DFT results

Cu₂CrSe₄ (space group I-42m), freestanding sheet, number of layers: 1
functional: rVV10
cleavage energy: 0.45 J/m²

TiMnS₄ (space group P2/m), freestanding sheet, number of layers: 1
functional: rVV10
cleavage energy: 0.39 J/m²

PtS₂ (space group R-3m), freestanding sheet, number of layers: 1
functional: HSE06+D3
cleavage energy: 0.31 J/m²

CoSbS₃ (space group C2/m), freestanding sheet, number of layers: 1
functional: r²SCAN+rVV10
cleavage energy: 0.34 J/m²

Pd5SnSe2 (space group I4/mmm), sheet, 2 layers
functional: r²SCAN+D3(BJ)
cleavage energy: 0.68 J/m²

Ta₂AgF₁₂ (space group P-1), freestanding sheet, number of layers: 1
functional: r²SCAN+D3(BJ)
cleavage energy: 0.22 J/m²

PbClI (space group P3m1), freestanding sheet, 3 monolayers
functional: vdW-DF-cx
cleavage energy: 0.28 J/m²

TiSn₄S₅Se₅ (space group Cm), freestanding sheet, 2 monolayers
functional: DFT-LDA
cleavage energy: 0.22 J/m²